Calculated properties

MgAl3GeN5 (space group P21), (10-2) surface
functional: r²SCAN
ionization potential: 5.1 eV